Task: estimate the SCAN+rVV10 result for CdKSbBr3Cl3 (P1, No. 1).
Answer: calculated bandgap 3.3 eV

Task: estimate the hybrid DFT (HSE06) result for Zn2YGe2 (P-3m1, No. 164).
Answer: calculated bandgap 0.0 eV

Task: estimate the hybrid DFT (HSE06) result for magnesium indium sulfide (MgIn2S4) (P-42m, No. 111) (lattice parameters set to MgIn2Se4 values).
Answer: calculated bandgap 2.4 eV

Q: What does hybrid DFT (HSE06) give for OsNaKO4 (I-4, No. 82)?
A: The calculated bandgap is 2.5 eV.